At the PET-OMat-S (machine-learned potential) level, Hf4GeSi [I422] shows a volume per atom of 19.1 A^3/atom. At the SOGGA11 level, a neutral Ti vacancy defect in TiIr₂In [P4/mmm] (32-atom cell) shows a density of states within about 0.4 eV of the Fermi energy of 0.372 states/eV per atom. At the r2SCAN level, a neutral H vacancy defect (4-fold site) in CsNa₂H₃ [Immm] (30-atom cell, from the pure elements) shows a ΔE_f of 1.08 eV. At the SCAN level, the RbIrTe₂ (11-20) surface [R-3m] (8.2 Å film) shows a theoretical energy band gap of 0.46 eV. At the r2SCAN+D4+SOC level, the HgZn₂SSe₂ (0 1 0) surface [Cm] (8.0 Å film) shows a valence band maximum below the vacuum level of 5.90 eV. At the r2SCAN level, the (001) surface of Zr2N [I41/amd] (9.5 Å film) shows a density of states within about 0.2 eV of the Fermi energy of 0.463 states/eV per atom. At the PET-OMat-S (machine-learned potential) level, BaSrAu₆Ga₄ [P6/mmm] shows a Debye temperature from elastic constants of 162.7 K. According to r2SCAN, the ε-dititanium nitride (1 1 0) surface [P4₂/mnm] (3.5 Å film) has a density of states within about 0.2 eV of the Fermi energy of 0.836 states/eV per atom. At the PBEsol level, Co substituting for Ru in ruthenium monoboride [P-6m2] (1 in 18) shows a density of states within about 0.4 eV of the Fermi energy of 0.325 states/eV per atom. According to HSE06, the (110) surface of Ni4Si [I4/m] (3.8 Å film) has an electron work function of 4.76 eV. According to r2SCAN+SOC, CdHg₃BeSTe₄ [Pm] (remark: doubtful: it includes the strain energy of another functional's geometry) has a mixing energy relative to Cd₄BeSTe₄ and Hg₄BeSTe₄ in the R3m structure of 6.790 meV/atom. According to rev-vdW-DF2, Se substituting for Ta in B-tantalum pentoxide [C2/c] (1 in 12) has a theoretical largest energy gap near the Fermi level of 2.410 eV and a theoretical electronic gap between occupied and empty levels of 0.035 eV. Measurements on undoped Ta2O5 (phase not stated) find a band gap of 4.0 eV (approximate). According to MS1, MgRuIrSn [F-43m] has a density of states within about 0.4 eV of the Fermi energy of 0.401 states/eV per atom. At the vdW-DF3-opt2 level, the Zr₄NO (1 1 0) surface [I4₁md] (5.4 Å film) (remark: doubtful: it includes the strain energy of another functional's geometry) shows a surface energy γ of 2.42 J m-2. According to r2SCAN, Ba4SiGeO8 [Pm] has a heat of formation of -2.95 eV per atom. According to MACE-MPA-0 (machine-learned potential), SrCa3AgPd3 [Pmm2] has a volume per atom of 23.8 A^3/atom. At the HSE06 level, the MnIr₃Al₂ (10-10) surface [P-3m1] (14.7 Å film) (remark: doubtful: it includes the strain energy of another functional's geometry) shows a surface energy γ of 2.82 J m-2. At the r2SCAN level, Ta substituting for Cu in Cu3Au-type PdCu₃ (1 in 24) shows a substitution energy E_sub of -0.23 eV. At the r2SCAN+rVV10 level, the Y₂BiSbO₈ (0 1 0) surface [Cmmm] (7.2 Å film) shows a valence band maximum below the vacuum level of 7.54 eV. At the HSE06 level, the Ag₂Zn₈Ga (1 0 0) surface [C2/m] (13.4 Å film) shows a density of states within about 0.2 eV of the Fermi energy of 0.255 states/eV per atom. At the PET-MAD-S 1.6 (machine-learned potential) level, Sc₄CS₃ [Cmmm] shows a heat of formation of -1.89 eV per atom. At the SG4 level, the HfNiGe (1 0 0) surface [Pnma] (12.9 Å film) shows a theoretical energy band gap of 0.00 eV. According to optB88-vdW, Sb substituting for Al in B2 RhAl [Pm-3m] (1 in 16) has a density of states within about 0.4 eV of the Fermi energy of 0.478 states/eV per atom. At the r2SCAN level, the FePt₄ (10-11) surface [R-3m] (4.7 Å film) shows an avg. NN distance r_NN of 2.530 angstrom, a height difference between the highest and lowest nuclei in the film of 3.288 angstrom and a shortest interatomic distance d_min of 2.482 angstrom.